First-principles data

MoOCl3 adsorbed on Mo(110) precovered with 14.3 Zn per nm², 1.12 nm² cell | RPBE//rev-vdW-DF2 (remark: the same calculation in rev-vdW-DF2 missed its lab check on clean surfaces; an adsorbed state may be short-lived; it may split as it lands) | change in E_ads with respect to the pristine surface (positive = less strongly bound) 2.75 eV